compound	symmetry	lab value	method	result
BaPd5Si2	Immm	-	DFT-r2SCAN	G 40 GPa; Young modulus 105 GPa
Sr2NiNbO6	Fm-3m	-	DFT-r2SCAN	G 63 GPa; Young modulus 168 GPa
Ba2Mg3H10	C2/m	-	DFT-r2SCAN	G 28 GPa; Young modulus 69 GPa
Ca2BiInO6	R3	-	DFT-r2SCAN	G 58 GPa; Young modulus 152 GPa
CaTi2O4	Cmcm	-	DFT-r2SCAN	G 98 GPa; Young modulus 252 GPa
antiperovskite Eu3SnO	-	-	DFT-r2SCAN	G 40.7 GPa; Young modulus 98 GPa
Sb6O13	Cm	-	r2SCAN+rVV10	G 72 GPa; Young modulus 177 GPa
NaC3H10P2O7N·H2O	P-1	-	r2SCAN+rVV10	G 14 GPa; Young modulus 38 GPa
ZrTiC	C2/m	-	DFT-r2SCAN	G 67 GPa; Young modulus 171 GPa
YCo2Si2	I4/mmm	-	DFT-r2SCAN	G 109 GPa
ScNi4Au	F-43m	-	DFT-r2SCAN	G 85 GPa; Young modulus 221 GPa
NbNi5	F-43m	-	DFT-r2SCAN	G 112 GPa; Young modulus 289 GPa
LiAlSnS4	I-4	-	r2SCAN+rVV10	G 18 GPa; Young modulus 45 GPa
Ti4CN3	R-3m	-	DFT-r2SCAN	G 206 GPa; Young modulus 499 GPa
Ca2CoGa4Ge2	I4/mmm	-	DFT-r2SCAN	G 41 GPa; Young modulus 103 GPa
brownmillerite barium indate	-	-	DFT-r2SCAN	G 42 GPa; Young modulus 111 GPa
GeIrO4	Cmmm	-	DFT-r2SCAN	G 115 GPa; Young modulus 303 GPa
TiCoPt2	P4/mmm	-	DFT-r2SCAN	G 126 GPa; Young modulus 319 GPa
Ti3MoN4	Pm-3m	-	DFT-r2SCAN	G 166 GPa; Young modulus 422 GPa
berlinite (aluminum phosphate)	P3121	shear modulus = 33.02 GPa (α-quartz type, 298 K, Hill average from single-crystal constants, ultrasonic pulse)	DFT-r2SCAN	G 33 GPa; Young modulus 75 GPa
Ag2MgSnTe4	I-42m	-	r2SCAN+rVV10	G 12 GPa; Young modulus 33 GPa
titanium dioxide	P-31m	TiO2 (phase not stated): shear modulus = 111 GPa; TiO2 (rutile, P42/mnm): Young's modulus = 284.2 GPa (polycrystal, 298 K)	r2SCAN+U	G 131 GPa; Young modulus 331 GPa
Na3ScCl6	P21/c	-	r2SCAN+rVV10	G 14 GPa; Young modulus 35 GPa
barium cobalt orthosilicate	P63	-	r2SCAN+U+rVV10	G 34 GPa; Young modulus 89 GPa